Simulation summary

Cu6Pd2BiSb (space group P-6m2), with the lattice vectors of Cu6In2BiSb / PBEsol (remark: doubtful: the k-mesh, or the interpolation on it, may be too coarse) / density of states within about 0.2 eV of the Fermi energy: 0.368 states/eV per atom
TiNb2Ga3 (space group Cmmm) / MACE-MPA-0 (machine-learned potential) / lowest zone-center optical phonon frequency (negative if imaginary): 118.5 1/cm
BaCa2Cu2Si2 (space group R-3m), with the lattice vectors of BaCa2Cu2Ga2 / r2SCAN / mean NN distance: 2.795 Å / average of the 3 shortest interatomic distances from the Si site: 2.533 Å
carbon diselenide (CSe2) (space group P42/mnm), at p = 1 GPa / HSE06+D3 / calculated minimum direct energy gap: 2.804 eV / relative enthalpy ΔH vs. the R-3c polymorph: 12.58 meV atom⁻¹
CsKZn2Sb2 (space group P-3m1) / PBEsol / average volume per atom: 32.9 Å³/atom
thallous oxide (Tl2O), atomically thin sheet / r2SCAN+rVV10 / calculated bandgap energy: 1.17 eV
gallium antimonide (GaSb) (space group F-43m), with the lattice vectors of InSb / PBEsol / vL (polycrystal): 3.239 km/s / vt (polycrystal): 2.203 km/s / Debye temperature from elastic constants: 220.1 K; vs lab value: unstrained GaSb (zincblende, F-43m): Debye temperature 266 K (300 K)
Ti5Mg2 (space group C2/m), +1.5% [010] uniaxial strain / PBEsol / average volume per atom: 17.6 Å³/atom